1. gaseous Rh(Me-amd)(CO)2, 10 Pa in 100 Pa of N2, Me-amd: N,N'-dimethylacetamidinate: unimolecular rate theory on CCSD(T)//PBE0-D3(BJ) (remark: the same calculation in ωB97M-V missed its lab check on main-group rates) log10 of an upper bound on the total one-step unimolecular decomposition rate in s⁻¹ at 300 °C -1.1, log10 of an upper bound on the total one-step unimolecular decomposition rate in s⁻¹ at 400 °C 1.8
2. gaseous Al(acac)Cl2, 10 Pa in 100 Pa of N2, acac: acetylacetonate: unimolecular rate theory on PBE0-D3(BJ) (remark: the same calculation in ωB97M-V missed its lab check on main-group rates; faster routes may be missing) log10 of an upper bound on the total one-step unimolecular decomposition rate in s⁻¹ at 100 °C -29.2, log10 of an upper bound on the total one-step unimolecular decomposition rate in s⁻¹ at 200 °C -18.5
3. gaseous Al(CH3)Cl2, 10 Pa in 100 Pa of N2: unimolecular rate theory on CCSD(T)//PBE0-D3(BJ) (remark: the same calculation in ωB97M-V missed its lab check on main-group rates) log10 of an upper bound on the total one-step unimolecular decomposition rate in s⁻¹ at 100 °C -31.2